Simulation summary

Task: estimate the HSE06 result for SO2F2 (Fmm2).
Answer: computed direct band gap 8.46 eV

Task: estimate the r2SCAN+U+rVV10 result for Co(PO$_2$Cl$_2$)Cl·H$_2$O (No. 14).
Answer: incompressibility 21 GPa

Task: estimate the r²SCAN result for Li$_2$B$_3$C$_3$ (No. 193) (face: (0 0 1)).
Answer: ⟨γ⟩_Wulff 1.44 J m-2, largest {hkl} Wulff area fraction 41 %, flatness of the Wulff construction 2.34, particle elongation (Gibbs–Wulff construction) 1, Wulff shape sphericity Ψ 0.84 and E$_f$ of a 5 nm nanoparticle -0.127 eV atom⁻¹

Q: What does r²SCAN give for double perovskite Sr$_2$ZnWO$_6$ (No. 14)?
A: The D$_{calc}$ is 6.91 g/cm3, the ΔE vs. competing phases is -13 meV/atom and the atomization energy per atom is 5.70 eV atom⁻¹.

Q: What does r2SCAN+U give for Cu$_3$Ge$_2$Nb$_2$O$_{12}$ (No. 12)?
A: The maximum local magnetic moment is 0.70 μB, the volume magnetization μ$_{0M}$ is 0.00 T and the ferromagnetic stabilization energy relative to the lowest competing magnetic order is -4 meV per magnetic atom.